DFT results

Calculations on Co3N in P6322 (-0.75% biaxial strain in the (11-20) plane) with MS1 yield a DOS within ~0.2 eV of EF of 0.571 states/eV per atom, a DOS spin polarization near EF of -13.99 % and a maximum site-projected spin moment of 1.127 μ_B.
Calculations on VRh3 in Pm-3m (-2.4% uniaxial strain along [001]) with optB88-vdW yield a DOS within ~0.2 eV of EF of 0.643 states/eV per atom, an avg. Fermi velocity vF of 4.689 10⁵ m/s, a strain energy per atom of 7.670 meV atom⁻¹ and a uniaxial stress (tension positive) of -7.344 GPa.
Calculations on BaAu2InS4 in I222 with PBEsol yield a DOS within ~0.2 eV of EF of 0.299 states/eV per atom, a modulus of rigidity (Hill average) of 13.20 GPa, an E_Hill of 36.06 GPa, a VRH Poisson's ratio of 0.366, a speed of sound (longitudinal, polycrystalline) of 3.025 km s⁻¹ and a polycrystalline transverse sound velocity of 1.389 km s⁻¹.
Calculations on Sc2HfIr2 in P-3m1 (+2.25% uniaxial strain along [11-20]) with rev-vdW-DF2 yield a DOS within ~0.2 eV of EF of 0.598 states/eV per atom.